{"formula": "L12 MnPt3", "case": "under biaxial strain of +1.6% in the (110) plane, other dimensions fixed", "experimental value": "unstrained MnPt3 (Cu3Au type, Pm-3m): ordered moment = 3.6 μB (for Mn, 77 K, atomically ordered)", "xc": "HLE17", "DOS near E_F (about ±0.2 eV) [states/eV per atom]": 0.883, "⟨v_F⟩ [10⁵ m/s]": 3.977, "spin polarization near E_F [%]": -14.12, "largest local spin magnetic moment μ_spin [μB]": 4.350}
{"formula": "Cs2TiCl4Br2", "sg": "#12", "xc": "vdW-DF2", "θ_D^el [K]": 149.7}